HSE06 ΔSCF on r2SCAN+rVV10 geometries gives a surface O atom (bonded to 4 La; 0.9 Å below the adsorbate-free surface's top heavy atom) beside reacted SiCl4 (split into Cl3Si (on La and O) and Cl (on La)) on pristine (0001) facet of hexagonal-phase La2O3 (adsorbed at an areal density of 0.83/nm²) (remark: its lab check passed, but had no case like this; other products may be lower; a little less sure, as it converged slowly) a core-level O 1s binding energy (from the vacuum level of the adsorbate-free surface, calibrated to one measured line) of 532.88 eV.

r2SCAN ΔSCF on r2SCAN+rVV10 geometries gives an O atom (bonded to N, and to Zr of the surface) of intact adsorbed N2O on hydroxylated m-ZrO2(-111) at a bridging OH coverage of 4.5 nm⁻² (adsorbed at an areal density of 0.75/nm²) (remark: its lab check passed, but had no case like this; less sure, as electrons probably drifted into a level that the hole pulls down) a core-level O 1s binding energy (from the vacuum level of the adsorbate-free surface, calibrated to one measured line) of 540.52 eV, a core-level O 1s binding-energy shift (relative to the substrate's own line) of 5.86 eV and a final-state (screening) part of the O 1s shift (relative to the substrate's own line) of 1.86 eV.

r2SCAN ΔSCF on r2SCAN+rVV10 geometries predicts that a surface O atom (bonded to 2 In, and to Mo of the adsorbate; 0.3 Å above the adsorbate-free surface's top heavy atom) beside intact adsorbed MoF6 on uncovered (111) face of In2O3 in its bixbyite form (adsorbed at an areal density of 0.56/nm²) (remark: its lab check passed, but had no case like this; partly dissociated, with a bond stretched by over 18%; at best metastable, as a reacted form is lower; a bond of the surface opens) has a core-level O 1s binding energy (from the vacuum level of the adsorbate-free surface, calibrated to one measured line) of 536.23 eV, a core-level O 1s binding-energy shift (relative to the substrate's own line) of 1.29 eV, an initial-state part of the O 1s shift (relative to the substrate's own line) of 1.02 eV and a final-state (screening) part of the O 1s shift (relative to the substrate's own line) of 0.27 eV.

HSE06 ΔSCF on r2SCAN+rVV10 geometries gives a surface O atom (bonded to 2 Ga, and to Zr of the adsorbate; 1.7 Å below the adsorbate-free surface's top heavy atom) beside the adsorbed product of the step O-H* + ZrCl4 → O-ZrCl3* + HCl on hydroxyl-covered β-Ga2O3(010) slab with 5.8 terminal and 5.8 bridging OH per nm² of surface (adsorbed at an areal density of 0.73/nm²) (remark: its lab check passed, but had no case like this; the product may have lower forms) a core-level O 1s binding energy (from the vacuum level of the adsorbate-free surface, calibrated to one measured line) of 535.84 eV and a core-level O 1s binding-energy shift (relative to the substrate's own line) of 0.09 eV.

r2SCAN ΔSCF on r2SCAN+rVV10 geometries predicts that an O atom (in C4H10AlO3; bonded to O and Al; accepting an H bond from O) of the adsorbed product of the step O-AlEt2* + O3 → O-AlEt(OOOEt)* (earlier: AlEt3 monomer binds at O-H and loses Et as C2H6) on (101) face of alpha-cristobalite SiO2 carrying 4.9 hydroxyls per square nanometre as single silanols (adsorbed at an areal density of 0.61/nm²) (remark: its lab check passed, but had no case like this; the product may have lower forms) has a core-level O 1s binding energy (from the vacuum level of the adsorbate-free surface, calibrated to one measured line) of 537.61 eV, a core-level O 1s binding-energy shift (relative to the substrate's own line) of -0.36 eV, an initial-state part of the O 1s shift (relative to the substrate's own line) of 0.29 eV and a final-state (screening) part of the O 1s shift (relative to the substrate's own line) of -0.65 eV.

PBEsol ΔSCF on r2SCAN+rVV10 geometries gives a surface O atom (bonded to H and 2 Hf; 0.5 Å below the adsorbate-free surface's top heavy atom) beside reacted HCl (split into Cl (on Hf) and H (on O)) on bare amorphous HfO2 (coverage 0.84 per nm²) (remark: its lab check passed, but had no case like this; one small patch, and a learned potential made the glass; other products may be lower) a core-level O 1s binding energy (from the vacuum level of the adsorbate-free surface, calibrated to one measured line) of 537.26 eV and a core-level O 1s binding-energy shift (relative to the substrate's own line) of 1.48 eV.

HSE06 ΔSCF on r2SCAN+rVV10 geometries predicts that a surface O atom (bonded to 4 Zn; 1.5 Å below the adsorbate-free surface's top heavy atom) beside reacted SiHCl3 (split into Cl2HSi (on O) and Cl (on Zn)) on fluorinated w-ZnO(10-10), 11.9 F nm⁻² (adsorbed at an areal density of 0.75/nm²) (remark: its lab check passed, but had no case like this; the surface is metastable, as it has a lower form; other products may be lower) has a core-level O 1s binding energy (from the vacuum level of the adsorbate-free surface, calibrated to one measured line) of 537.48 eV and a core-level O 1s binding-energy shift (relative to the substrate's own line) of 0.24 eV.

r2SCAN ΔSCF on r2SCAN+rVV10 geometries predicts that an O atom (in CH2O; bonded to C, and to Si of the surface) of reacted HCHO (inserted into a surface Si-Si bond) on Cl/Si(100)-(2×1) (1 ML, one Cl per dimer atom) (adsorbed at an areal density of 0.85/nm²) (remark: other products may be lower) has a core-level O 1s binding energy (from the vacuum level of the adsorbate-free surface, calibrated to one measured line) of 537.36 eV.

r2SCAN ΔSCF on r2SCAN+rVV10 geometries predicts that an O atom (bonded to C and Hf) of intact adsorbed Hf(OMe)4 on hydroxylated anatase TiO2(001) at a terminal OH coverage of 4.7 nm⁻² (adsorbed at an areal density of 0.78/nm²) (remark: its lab check passed, but had no case like this; the real surface's full reconstruction is left out) has a core-level O 1s binding energy (from the vacuum level of the adsorbate-free surface, calibrated to one measured line) of 536.96 eV, a core-level O 1s binding-energy shift (relative to the substrate's own line) of 1.31 eV, an initial-state part of the O 1s shift (relative to the substrate's own line) of -0.14 eV and a final-state (screening) part of the O 1s shift (relative to the substrate's own line) of 1.45 eV.

r2SCAN ΔSCF on r2SCAN+rVV10 geometries predicts that an O atom (bonded to H and C; donating an H bond to O) of intact adsorbed acetic acid on bare a-Al2O3 (adsorbed at an areal density of 0.90/nm²) (remark: one small patch, and a learned potential made the glass; at best metastable, as a reacted form is lower) has a core-level O 1s binding energy (from the vacuum level of the adsorbate-free surface, calibrated to one measured line) of 540.01 eV, a core-level O 1s binding-energy shift (relative to the substrate's own line) of 3.14 eV, an initial-state part of the O 1s shift (relative to the substrate's own line) of 2.55 eV and a final-state (screening) part of the O 1s shift (relative to the substrate's own line) of 0.59 eV.

PBEsol ΔSCF on r2SCAN+rVV10 geometries predicts that an O atom (in C5H4F3O2, which has no bond to the surface; bonded to C; accepting 2 H bonds from N; one of 2 alike) of reacted trifluoroacetylacetone (enol) (split into C5H4F3O2 (with no bond to the surface) and H (on N)) on β-Si3N4(0001) surface with 6.0 NH2 and 6.0 NH groups per nm² (adsorbed at an areal density of 0.67/nm²) (remark: its lab check passed, but had no case like this; other products may be lower) has a core-level O 1s binding energy (from the vacuum level of the adsorbate-free surface, calibrated to one measured line) of 535.08 eV.

HSE06 ΔSCF on r2SCAN+rVV10 geometries gives an O atom (in CH4GaO; bonded to H and Ga; accepting an H bond from O, donating an H bond to O) of the adsorbed product of the step O-GaMe2* + H2O → O-GaMe(OH)* + CH4 (earlier: GaMe3 binds at O-H and loses Me as CH4) on hydroxylated rutile SnO2(110), with 4.7 terminal OH and 4.7 bridging OH per nm² (coverage 0.78 per nm²) (remark: its lab check passed, but had no case like this; the product may have lower forms) a core-level O 1s binding energy (from the vacuum level of the adsorbate-free surface, calibrated to one measured line) of 536.62 eV and a core-level O 1s binding-energy shift (relative to the substrate's own line) of 0.58 eV.

LAK ΔSCF on r2SCAN geometries predicts that an O atom (bonded to 1 Al at 1.84 Å and 2 Hf at 2.07 to 2.19 Å; bonded to the added Al; 2.2 Å into the monoclinic HfO2(010) from the electrode's outer plane) at Al on Ti's site (0.4 Å outside the electrode's outer plane) in a stack of TiN(001)/m-HfO2(010)/TiN(001) stack (remark: atoms' shifts narrowly missed their lab check; one small model of the interface; the stack has a lower, rebuilt form; the oxide's binding energies are probably too high) has a core-level O 1s binding energy (from the Fermi level, calibrated to one measured line) of 530.75 eV.

PBEsol ΔSCF on r2SCAN+rVV10 geometries gives an O atom (in HO3Ru; bonded to Ru) of reacted RuO4 (split into GeHO3Ru (with GeH from the slab, on Ge) and O (on Ge)) on H/Ge(100)-(2×1) (1 ML, one H per dimer atom) (adsorbed at an areal density of 0.78/nm²) (remark: its lab check passed, but had no case like this; other products may be lower; less sure, as electrons probably drifted into a level that the hole pulls down) a core-level O 1s binding energy (from the vacuum level of the adsorbate-free surface, calibrated to one measured line) of 535.24 eV.

r2SCAN ΔSCF on r2SCAN+rVV10 geometries gives an O atom (bonded to C, and to Ga of the surface) of intact adsorbed W(CO)6 on clean GaN(10-10) (adsorbed at an areal density of 1.01/nm²) (remark: its lab check passed, but had no case like this; at best metastable, as a reacted form is lower) a core-level O 1s binding energy (from the vacuum level of the adsorbate-free surface, calibrated to one measured line) of 536.89 eV.

PBEsol ΔSCF on r2SCAN+rVV10 geometries predicts that an O atom (in CO2; bonded to C, and to Al of the surface) of reacted CO2 (turned into CH2NO2 (with NH2 from the slab, on Al)) on AlN(0001), with NH2 on three in four of the top Al atoms and NH3 on the rest (coverage 1.00 per nm²) (remark: its lab check passed, but had no case like this; the slab has an unscreened polarization field; the slab's own field lowers the top's lines by roughly 0.55 eV against the substrate's; other products may be lower) has a core-level O 1s binding energy (from the vacuum level of the adsorbate-free surface, calibrated to one measured line) of 536.14 eV.